Calculations on the formation of the CO⁺/IrF(CO)⁻ ion pair in electron collisions with free IrF(CO)2 molecules with ωB97M-V//ωB97X-D3(BJ) (remark: not checked against measurements) yield a thermochemical threshold energy at 0 K of 13.52 eV.
Calculations on a surface O atom (bonded to Si, and to W of the adsorbate; 0.4 Å below the adsorbate-free surface's top heavy atom) beside the adsorbed product of the step O-H* + W(NtBu)2(NMe2)2 → O-W(NtBu)2(NMe2)* + HNMe2 on low-cristobalite SiO2 (101) facet terminated by single silanols at 4.9/nm² (θ = 0.61 nm⁻²) with HSE06 ΔSCF on r2SCAN+rVV10 geometries (remark: its lab check passed, but had no case like this; the product may have lower forms) yield a core-level O 1s binding energy (from the vacuum level of the adsorbate-free surface, calibrated to one measured line) of 536.93 eV and a core-level O 1s binding-energy shift (relative to the substrate's own line) of -1.02 eV.
With scalar-relativistic Hartree-Fock, we obtain for an isolated neutral S–Ge atom pair (lowest electronic state found, head-on collision, vs. center-of-mass energy) (remark: not checked against measurements) a distance of closest approach (at 1000 eV) of 0.503 Å and a distance of closest approach (at 3000 eV) of 0.332 Å.
With r2SCAN+rVV10, we obtain for CH2F2(ads) on bare monoclinic-phase ZrO2(-111) (intact molecule, surface coverage 0.75 nm^-2) a shortest bond from adsorbate F to surface Zr of 2.51 Å, a largest change in C-F bond length on adsorption of 0.026 Å and a largest change in C-H bond length on adsorption of -0.005 Å.
With PBEsol, we obtain for the band of the symmetric Si-H stretch of SiH3 bonded to Si (one mode per cell) at the reacting site after the step SiH4(g) → SiH3* + H* (at the two atoms of one dimer (bare Si and bare Si)) on clean Si0.5Ge0.5(001)-2×1 (2.5 nm² per periodic cell) (remark: not checked against measurements; the product may have lower forms; rough, from few k-points) an infrared intensity (per cell, summed over both in-plane directions) of 56 km/mol.
With RPBE//r2SCAN+rVV10, we obtain for the reaction OH(surface) + HF(g) → F(surface) + H2O(g) on restructured amorphous Al2O3 bearing OH groups, of which 1.8 per nm² have been replaced with fluorine (1.11 nm² slab cell) (remark: not checked against measurements; one patch of a glass that a learned potential made) a mean reaction energy (from zero up to this coverage) of -0.57 eV and a mean reaction energy (from 0.9 per nm² up to this coverage) of -0.50 eV.
With r2SCAN, we obtain for an O atom (bonded to 2 In and 1 Zn; to 2 In, 1 Ga and 1 Zn without the defect; 2.02 Å from the defect) at an O vacancy (charge +2; the missing O was bonded to 3 In and 1 Zn; nearest metals Zn at 1.9 Å, In at 2.3 Å, In at 2.4 Å, In at 2.6 Å and In at 3.4 Å) in amorphous In-Ga-Zn oxide (In:Ga:Zn = 3:1:2) (remark: not checked against measurements; a learned potential made the glass; includes a lasting rearrangement of the glass; without the cell's charged background, about 0.2 eV higher per unit of positive charge; with the core hole its sign may differ) an initial-state O 1s binding-energy shift (relative to its element's mean in the defect-free film) of -0.05 eV and an initial-state O 1s binding-energy shift (relative to the same atom without the defect) of -0.03 eV.
With HSE06 ΔSCF, we obtain for an Al atom (bonded to 3 O at 1.72 to 1.77 Å and 1 N at 1.87 Å; bonded to the added N; 0.5 Å into the amorphous Al2O3 from the interface) at an O vacancy with added N (charge +1; 0.1 Å into the amorphous InGaZnO4 from the interface) in a stack of amorphous Al2O3 on amorphous InGaZnO4 (remark: atoms' shifts narrowly missed their lab check; one small model of the interface; includes a wider rearrangement of the stack; the frozen core made Al's shifts 12% off in test molecules) a core-level Al 2p binding-energy shift (relative to the same atom without the defect) of 0.60 eV.
With transition-state theory on r2SCAN+rVV10 (no better than guessing on published processes), we obtain for the initial uptake of dicarbonyl(cyclopentadienyl)(ethyl)ruthenium with no inhibitor on bare Ru(0001) surface relative to the AlN(0001) surface with NH2 on three quarters of its outermost Al atoms and NH3 on the remainder (at 10 Pa precursor) (remark: this method missed its lab check on sticking probabilities; first steps on ideal surfaces, not a film's selectivity; this approach missed its lab check on selectivity; uptake on AlN may be too low; uptake on Ru(0001) may be too high) a log10 of the uptake rate on Ru(0001) over that on AlN (150 °C) of 23.6, a log10 of the uptake rate on Ru(0001) over that on AlN (250 °C) of 19.8 and a log10 of the uptake rate on Ru(0001) over that on AlN (350 °C) of 17.3.
Calculations on gaseous FeI with PBE0-D3(BJ) (remark: a ground state's spin is unsure) yield a Fe-I distance (centre to ligand) of 2.430 Å, an intrinsic atomic orbital charge on the central Fe of 0.49 e and a Bader charge on the central Fe of 0.49 e.
With RPBE//rev-vdW-DF2, we obtain for the Mo(C6H6)2/MoSi2(112) adsorption system (tetragonal phase, Si-terminated, 15.7 Si/nm² preadsorbed) (slab cell with a surface area of 1.65 nm²) (remark: the same calculation in rev-vdW-DF2 missed its lab check on clean surfaces; the search may have missed a lower arrangement of the layer; the layer is metastable) an adsorption energy (negative if bound) of -0.10 eV and a change in adsorption energy from the clean surface (positive if weaker) of -0.25 eV.
Calculations on gaseous NC4H8 (name: the neutral radical of the pyrrolidino ligand) with CCSD(T)//ωB97X-D3(BJ) (remark: not checked against measurements) yield a vertical ionization energy of 9.03 eV, an adiabatic ionization energy (the cation is rearranged) of 5.22 eV, a vertical electron affinity of 0.13 eV and an anion vertical detachment energy of 0.85 eV.
With scalar-relativistic ωB97M-V, we obtain for an isolated neutral O–Ne atom pair (zero of energy at infinitely separated atoms, lowest electronic state obtained) (remark: not checked against measurements) an interaction energy (2.2 Å apart) of 0.127 eV, an interaction energy (2.4 Å apart) of 0.042 eV and an interaction energy (2.6 Å apart) of 0.010 eV.
With B2GP-PLYP-D3(BJ)//ωB97X-D3(BJ), we obtain for the gas-phase dissociative electron attachment e⁻ + SiClBrI → SiClI⁻ + Br (remark: not checked against measurements) a thermochemical threshold energy at 0 K of 0.76 eV.
With B2GP-PLYP-D3(BJ)//ωB97X-D3(BJ), we obtain for gaseous Ru(Me-amd) (name: (N,N'-dimethylacetamidinato)ruthenium) (remark: not checked against measurements) an anion vertical detachment energy of 0.56 eV.
With r2SCAN+rVV10, we obtain for ZnO, layered hexagonal, buckling suppressed by constraint, Cd dopant on 8.33% of cation sites (stress-free, Zn44Cd4O48 SQS supercell, one configuration) (remark: not checked against measurements) a lattice constant a of 3.445 Å and a lattice constant c of 4.482 Å.
With RPBE//rev-vdW-DF2, we obtain for the reaction ZrCp2* → Zr(Cp)* + (Cp)* on Si-terminated ZrSi2(021) (axes c < a < b) (remark: this method puts whole depositions too far uphill) a reaction energy (each species adsorbed separately) of -0.17 eV.
Calculations on an ordered monolayer of the carboxylic acid C7HF5O2 (R-COOH → RCOO* + ½ H2, R = pentafluorophenyl) on clean Cu(111) (coverage 3.04 molecules nm⁻², 1 per surface cell) with optB88-vdW on rev-vdW-DF2 geometries (remark: not checked against measurements; noisy by about 0.05 eV) yield a work function of the uncoated surface of 5.07 eV.
With RPBE, we obtain for Rh incorporated on the Sc sublattice in L12 ScAl3 (remark: not checked against measurements) a relaxation volume of -3.3 Å³, a slope of the formation energy with tensile biaxial strain in the (001) plane (minimum over orientations) of 3 meV/%, a slope of the formation energy with tensile biaxial strain in the (001) plane (maximum over orientations) of 75 meV/%, a slope of the formation energy with tensile strain under uniaxial stress along [100] (minimum over orientations) of -29 meV/% and a slope of the formation energy with tensile strain under uniaxial stress along [100] (maximum over orientations) of 31 meV/%.
With HSE06 on r2SCAN geometries, we obtain for an In atom (bonded to 5 O at 2.08 to 2.25 Å) in amorphous oxide with a metal composition of In:Ga:Zn = 4:2:3 (quenched structure 5, no defects) (remark: such values missed their lab check, which had only other elements; a learned potential made the glass) a quadrupole coupling C_Q of ¹¹⁵In of 353 MHz.
Calculations on Cu incorporated on the Ti sublattice in tetragonal TiSrO3 (space group I4/mcm, No. 140) (charge -2, spin 1/2, about C1 symmetry, nucleus: Ti with 6 O at 1.80 to 2.06 Å, 3.86 Å from the atom with the most spin) with HSE06 (remark: not checked against measurements; some of the distortion may be the host's own) yield a quadrupole coupling eQVzz/h of ⁴⁷Ti of -17.9 MHz and a field-gradient asymmetry η of 0.15.
With PBE0-D3(BJ)//ωB97X-D3(BJ), we obtain for gaseous Si(iPr)F3 (name: trifluoro(isopropyl)silane) (remark: not checked against measurements; the ion is at best metastable) an anion vertical detachment energy of 1.69 eV.
Calculations on gaseous CoI (name: cobalt monoiodide) with CCSD(T)//ωB97X-D3(BJ) (remark: not checked against measurements; a ground state's spin is unsure) yield an adiabatic electron affinity of 1.55 eV.
Calculations on an O atom (of a hydroxyl; neighbours Zn at 1.97 Å (which has 4 O), Zn at 2.07 Å (4 O), Zn at 2.15 Å (4 O); H at 1.006 Å; 1.01 Å from the defect) at interstitial H (charge +1; as a hydroxyl; nearest metals Zn at 2.4 Å, Zn at 2.5 Å, Zn at 2.6 Å, In at 2.7 Å and Zn at 2.8 Å) in amorphous In-Zn oxide (In:Zn = 1:3) (1 eV broadening, energy scale calibrated to ZnO's measured peak) with LAK with a full core hole on r2SCAN geometries (remark: not checked against measurements; a learned potential made the glass; includes a lasting rearrangement of the glass) yield a peak cross-section of the O K-edge absorption (the only peak) of 1.46 Mb.